DFT results

titanium (P6_3/mmc, hexagonal), substitutional Pb solute on the Ti site at the (0001) deformation fault (I2) | r2SCAN (remark: this method probably overstates the magnetism) | magnetic moment of Pb (on the site nearest the fault plane): 0.00 μB